ordered Si0.5Ge0.5 in F-43m, germanium recoil atom, [1 0.08 0.09] recoil in a 144-atom cell at 0 K, 4-fold Si coordination, launched 55° from the vector to a bonded neighbour, initial line of flight passing 1.4 Å from the Si atom 4.4 Å ahead
functional: r2SCAN molecular dynamics
remark: not checked against measurements; from the kinematics of one head-on collision with a free atom
threshold Xe ion energy for any lasting displacement damage: 21.5 eV
knock-on threshold E_th (incident electron energy, any stable defect): 452 keV

Ge in Fd-3m, germanium recoil atom, [0.69 1 -0.38] recoil in a 144-atom cell at 0 K, 4-fold Ge coordination, launched 54° from the vector to a bonded neighbour, initial line of flight passing 1.3 Å from the Ge atom 4.5 Å ahead
functional: r2SCAN molecular dynamics
remark: not checked against measurements; may depend on the cell's size, as an interstitial ended nearer an image of its vacancy; from the kinematics of one head-on collision with a free atom
threshold Xe ion energy for any lasting displacement damage: 28.3 eV
knock-on threshold E_th (incident electron energy, any stable defect): 557 keV